1. Li2Na2NiO6Te in C2: r2SCAN+U hole effective mass along b 9.4 m_0, effective mass of holes at an angle of 11° to [101] 18 m_0, effective mass of holes at an angle of 12° to [10−1] 24 m_0